DFT results

Q: What does r²SCAN give for wurtzite Ga0.75Sc0.25N doped with 4.17% B on the cation sites (0 GPa, one Ga34Sc12B2N48 quasirandom supercell, spatially uniform +P to −P switching through P6_3/mmc)?
A: The P_s along c (ΔP/2) is 121.9 μC/cm2.

Task: estimate the r2SCAN+rVV10 result for wurtzite AlN doped with 33.3% Sc on the cation sites (ε = -2% (biaxial), (0001) film, Al32Sc16N48 SQS supercell, collective wurtzite-to-wurtzite inversion via the layered-hexagonal geometry).
Answer: P_s along c (ΔP/2) 123.3 μC/cm2, average relative displacement of anions and cations on polarization reversal 1.182 angstrom and effective anion charge averaged over the switching path -2.95 e

Q: What does GGA-PBEsol give for wurtzite GaN doped with 12.5% Sc on the cation sites (0 GPa, one Ga42Sc6N48 quasirandom supercell, spatially uniform +P to −P switching through P6_3/mmc)?
A: The P_s along c (ΔP/2) is 128.3 μC/cm2.

Task: estimate the r2SCAN+rVV10 result for wurtzite Al0.67Sc0.33N with Ga on 8.33% of the cation sites ((0001) film at -2% biaxial strain, one quasi-random Al28Sc16Ga4N48 cell, uniform polarization reversal through the layered hexagonal structure).
Answer: P_s along c (ΔP/2) 123.9 μC/cm2, average relative displacement of anions and cations on polarization reversal 1.198 angstrom and effective anion charge averaged over the switching path -2.94 e